Simulation summary

formula; functional; remark; vacuum-referenced Sr 3d5/2 XPS binding energy of the interior component at a depth of roughly 4 Å (calibrated to a single measured peak) [eV]; vacuum-referenced Ti 2p3/2 XPS binding energy of the interior component at a depth of roughly 4 Å (calibrated to a single measured peak) [eV]
bare tetragonal SrTiO3(001), TiO2-ended; PBEsol ΔSCF on r²SCAN+rVV10 geometries; "its lab check passed, but had no case like this; the real surface's full reconstruction is left out; its calibration, in a metal, may not carry over"; 137.55; 461.77